DFT results

When AlInGa2S4Se2 (space group P1) (+1.6% uniaxial strain along [010]) is calculated with MACE-MPA-0 (machine-learned potential), the cell volume per atom is 25.4 Å3/atom.

We ran optB88-vdW on Cu1 Ru1 Ti2 (space group Fm-3m) and found that its cell volume per atom is 14.6 Å3/atom.

We ran HSE12s on Al1 O6 Ru1 Sr2 (space group Fm-3m) (ε_biax = +0.5% in the (001) plane) (remark: not the ground state) and found that its cell volume per atom is 11.2 Å3/atom.

When Ag2 Au3 (space group C2/m) (at 8 GPa) is calculated with r²SCAN, the cell volume per atom is 16.5 Å3/atom.